Ag₄Hg₂SiGeS₆Te₂ [Pm]
functional: OFR2
remark: doubtful: it includes the strain energy of another functional's geometry
enthalpy of formation: -0.25 eV/atom

Mn₂CoAl [F4̄3m], Ag_Mn defect (next to 4 Al and 4 Mn), 25% Ag-doped
functional: PBEsol+SOC
remark: doubtful: the moment doesn't fit the electron count, so bands are partly filled on this k-mesh
net magnetic moment of the simulation cell (spin only): 11.04 Bohr magnetons
highest spin moment of any atom: 3.104 Bohr magnetons
largest absolute orbital contribution to an atom's magnetic moment: 0.062 Bohr magnetons

Bi2AsTe [R-3m], (10-10) surface, 7.8 Å film
functional: r2SCAN+SOC
remark: doubtful: it includes the strain energy of another functional's geometry
E_surf: 0.31 J/m^2

Ni₂Au₃CuSn₆ [P3̄1m], (112̄0) slab, 10.7 Å thin film
functional: HSE06
remark: doubtful
density of electronic states g(E) within roughly 0.2 eV on either side of the Fermi level: 0.418 states/eV per atom

LiGaPb₂O₆ [P3̄1m], substitutional vanadium on the Pb site, substituted fraction x = 1/6
functional: PBEsol
length of lattice vector a: 5.345 Å
lattice parameter c: 4.764 Å
⟨d⟩ from the doped site to its 6 NNs: 1.986 Å
ΔV_atom/V_atom: -0.539 %

RbCrSe₂ [R3̄m]
functional: HSE06
calculated bandgap: 1.62 eV

Sc₃Pd₁₂Sn [P4/mmm], V_Pd⁰ defect (site 4 of 5), 32-atom cell, μ_i = μ_i(pure element)
functional: r2SCAN
formation energy E_f: 1.70 eV

Sc₂RuZn₄ [P4/nmm], (100) slab, 16.7 Å thin film
functional: r2SCAN
E_surf: 1.59 J/m^2